Formula & Space group & Case & Theory & Calculated energy gap [eV] & lab value \\
\hline
Ge$_{5}$SiN$_{8}$ & R$\bar{3}$m, No. 166 & +3% biaxial strain in (0001), no Poisson relaxation & PW91 & 1.4 & - \\
Zn2STe & P3m1 & +3.38% shear strain between [1-100] and [11-20] & RPBE+D3 & 0.4 & unstrained ZnS0.5Te0.5 (alloy): band gap = 2.36 eV \\
Mo$_{2}$Te$_{3}$S & - & sheet, under an in-plane biaxial strain of +2.4% & r²SCAN+SOC & 0.8 & - \\
Zn$_{3}$Cd$_{4}$BeO$_{8}$ & Pm, No. 6 & - & DFT (PBE) & 0.2 & - \\